Calculated properties

1. ordered In₀.₅GaAl₀.₅O₃ (Cm, no. 8): WC (remark: doubtful: it includes the strain energy of another functional's geometry) mixing energy relative to Ga₃AlO₆ and In₃AlO₆ in the Cm structure 6.032 meV atom⁻¹